Q: What does r²SCAN give for Ba$_5$Pt$_2$In in #71?
A: The absorptive part of the interband relative permittivity at 0.5 eV is 48, the absorptive part of the interband relative permittivity at 0.75 eV is 32, the absorptive part of the interband relative permittivity at 1 eV is 26, the absorptive part of the interband relative permittivity at 1.25 eV is 21, the absorptive part of the interband relative permittivity at 1.5 eV is 12 and the absorptive part of the interband relative permittivity at 2 eV is 6.6.

Task: estimate the r²SCAN result for Ba$_3$Cu$_4$Si$_4$ in #12.
Answer: absorptive part of the interband relative permittivity at 3 eV 8.1 and absorptive part of the interband relative permittivity at 5 eV 7.0

Task: estimate the r2SCAN+rVV10 result for Y$_8$Ga$_3$Te$_4$S in #166.
Answer: absorptive part of the interband relative permittivity at 0.5 eV 46, absorptive part of the interband relative permittivity at 0.75 eV 26, absorptive part of the interband relative permittivity at 1 eV 20, absorptive part of the interband relative permittivity at 1.25 eV 14, absorptive part of the interband relative permittivity at 1.5 eV 11 and absorptive part of the interband relative permittivity at 2 eV 8.4

Q: What does r²SCAN give for Ca$_2$CuP in #38?
A: The absorptive part of the interband relative permittivity at 3 eV is 8.3 and the absorptive part of the interband relative permittivity at 5 eV is 6.2.